First-principles data

crystal	case	method	remark	ligand uptake energy (negative = exothermic) [eV]
m-ZrO$_2$(-111) fluorinated to 18.0 F per nm²	reaction ZrCl* + F* + SiCl4(g) → ZrCl2* + SiFCl3(g) at a top Zr atom (originally bonded to 6 F; already out on the surface, 6.4 Å from its lattice site), after surface restructuring, in a cell of 1.33 nm²	r2SCAN+rVV10	not checked against measurements; the surface has many rebuilt forms, and lower ones may exist; the surface is metastable, as it has a lower form	-0.30
SnF$_4$(001)	reaction Sn* + F* + Zn(C2H5)2(g) → Sn(C2H5)* + ZnF(C2H5)(g) at a top Sn atom (originally bonded to 6 F), 1.65 nm² surface cell	rev-vdW-DF2//r2SCAN+rVV10	not checked against measurements	-1.40
6-fold site of α-AlF$_3$(01-12)	reaction Al(NH2)* + F* + NH3(g) → Al(NH2)2* + HF(g) at a top Al atom (originally bonded to 6 F), 1.92 nm² surface cell	r2SCAN+rVV10	not checked against measurements	0.57